Simulation summary

| Crystal | Symmetry | System | Functional | Remark | Result |
|---|---|---|---|---|---|
| Ta2FeIr2NiZn2 | #115 | - | r²SCAN | doubtful: it relaxed to a cell whose proportions differ from the given one's by over 8% | DOS near EF (about ±0.2 eV) 0.508 states/eV per atom |
| Hf7Mo | P4/mmm | on the lattice of Ta7Mo | GGA-PBEsol | - | DOS near EF (about ±0.2 eV) 1.246 states/eV per atom |
| SrLi2InGe | #107 | - | BEEF-vdW | - | DOS near EF (about ±0.2 eV) 0.487 states/eV per atom |
| Ni2Fe | #10 | - | GGA-PBEsol | - | DOS near EF (about ±0.2 eV) 0.925 states/eV per atom; DOS spin polarization near EF -63.08 %; largest single-site spin moment (m_max) 2.593 μB |
| BaPd2Zn | #59 | - | AM05 | doubtful | DOS near EF (about ±0.2 eV) 0.410 states/eV per atom |
| D019 WCo3 | P63/mmc | - | GGA-PBEsol | - | DOS near EF (about ±0.2 eV) 0.759 states/eV per atom; DOS spin polarization near EF -2.79 %; largest single-site spin moment (m_max) 0.315 μB |
| LaZrAgN | #63 | - | SCAN | - | DOS near EF (about ±0.2 eV) 0.548 states/eV per atom |
| Sc2Ru3Co | #166 | +1% uniaxial strain parallel to [0001] | GGA-PBEsol | - | DOS near EF (about ±0.2 eV) 0.926 states/eV per atom; DOS spin polarization near EF -23.23 %; largest single-site spin moment (m_max) 0.523 μB; MCA energy (positive for easy-axis anisotropy) 0.029 meV per atom; uniaxial magnetocrystalline anisotropy constant Ku (positive for easy axis) 0.302 MJ/m³; orbital magnetic moment μL of the most magnetic species 0.061 μB |
| UCoGa | P-62m | - | GGA-PBEsol | - | DOS near EF (about ±0.2 eV) 1.396 states/eV per atom; DOS spin polarization near EF 51.09 %; Hill shear modulus 56.16 GPa; Young's modulus E in the Hill approximation 150.0 GPa; second-order elastic constant C11 187.3 GPa; second-order elastic constant C12 110.2 GPa |
| Pt7Ni | #225 | -2% uniaxial strain parallel to [111] | optB86b-vdW | - | DOS near EF (about ±0.2 eV) 1.658 states/eV per atom; DOS spin polarization near EF -24.37 %; largest single-site spin moment (m_max) 0.846 μB |
| Ge3Te4 | R-3m | - | rSCAN | doubtful | DOS near EF (about ±0.2 eV) 0.496 states/eV per atom |
| NiPtAu2Ag4 | #6 | (001) biaxial strain, ε = +1.5% | r²SCAN | - | DOS near EF (about ±0.2 eV) 0.463 states/eV per atom; strain energy 4.939 meV per atom; average in-plane normal stress (+ tensile, − compressive) 3.096 GPa |
| ZrTaNb | #156 | - | HSE | - | DOS near EF (about ±0.2 eV) 0.979 states/eV per atom; Fermi velocity averaged over the Fermi surface 3.954 10⁵ m/s |
| CaInSn4 | #71 | constrained to the SrInSn4 lattice | SCAN+rVV10 | - | DOS near EF (about ±0.2 eV) 0.453 states/eV per atom |
| NbSiSe | P4/nmm | - | mBEEF | - | DOS near EF (about ±0.2 eV) 0.378 states/eV per atom |
| TiPdSi2 | #123 | - | DFT-LDA | - | DOS near EF (about ±0.2 eV) 0.455 states/eV per atom; Fermi velocity averaged over the Fermi surface 4.349 10⁵ m/s |
| TiSe3 | #63 | constrained to the TiS3 lattice | DFT-LDA | - | DOS near EF (about ±0.2 eV) 0.279 states/eV per atom |
| AgSn2Bi | #11 | - | r²SCAN | - | DOS near EF (about ±0.2 eV) 0.424 states/eV per atom |
| Pt3Cu4 | R3m | at 3 GPa | OFR2 | - | DOS near EF (about ±0.2 eV) 0.494 states/eV per atom |
| MnCoLi2 | #123 | - | HSE | - | DOS near EF (about ±0.2 eV) 0.328 states/eV per atom; DOS spin polarization near EF -30.35 %; largest single-site spin moment (m_max) 4.191 μB |
| C11b Cr2Al | - | -2% uniaxial strain parallel to [100] | HSE12 | - | DOS near EF (about ±0.2 eV) 0.387 states/eV per atom; Fermi velocity averaged over the Fermi surface 5.659 10⁵ m/s |
| TaTiN | #129 | - | GGA-PBEsol | - | DOS near EF (about ±0.2 eV) 1.022 states/eV per atom |
| PdNi2B | Cmcm | -1% biaxial strain in the (001) plane | SCAN | - | DOS near EF (about ±0.2 eV) 0.587 states/eV per atom |
| C2Si3 | #74 | P = 3 GPa | HSE | - | DOS near EF (about ±0.2 eV) 0.106 states/eV per atom |